Simulation summary

We ran r²SCAN on Rh2ZnAl (P4/mmm) and found that its L* is 75, its CIELAB red-green coordinate a* is 1, its b* coordinate in CIELAB colour space is -1 and its CIELAB chroma C* is 1.
When Y$_3$Ir$_2$PdIn$_2$Sn (Amm2) is calculated with r²SCAN, the yttrium 4d density of states at the Fermi energy per eV per yttrium atom is 0.78, the iridium 5d density of states at the Fermi energy per eV per iridium atom is 0.51, the palladium 4d density of states at the Fermi energy per eV per palladium atom is 0.21, the indium 5s density of states at the Fermi energy per eV per indium atom is 0.033, the indium 5p density of states at the Fermi energy per eV per indium atom is 0.71 and the tin 5s density of states at the Fermi energy per eV per tin atom is 0.034.
We ran r²SCAN on Er6Zn23Ge (Fm-3m) (remark: metallic, and in good metals electrons carry most of the heat) and found that its B/G ratio is 1.88, its compressional wave velocity is 4.19 km/s, its transverse acoustic velocity is 2.34 km/s, its Debye sound velocity v$_D$ is 2.61 km/s, its Θ$_D$ is 303 K and its lower limit of lattice thermal conductivity is 0.76 W/(m·K).
We ran r²SCAN on Cu$_2$GaBS$_4$ (I-4) and found that its average QTAIM charge of Cu is 0.53 e, its average QTAIM charge of Ga is 1.30 e, its average QTAIM charge of B is 1.59 e and its average QTAIM charge of S is -0.99 e.